First-principles data

crystal, case, functional, remark, reaction energy from the separated reactants to the adsorbed products [eV]
amorphous HfO2 film surface with an areal OH density of 6.7/nm², "reaction Hf(NMe2)4 → HfC8H24N4(H)* (in which the surface's O-H bond parts, with what it took from the surface in brackets; Hf(NMe2)4 = tetrakis(dimethylamido)hafnium) at a full inhibitor layer of butyltrihydroxysilane (bound by Si(nBu)(OH)3 + OH* → SiC4H11O3* + H2O; 4.2 per nm²), less one molecule per cell,, A = 1.19 nm² per cell", optB88-vdW//r2SCAN+rVV10, not checked against measurements; one patch of a glass that a learned potential made; the reference layer relaxed to a lower form, -1.87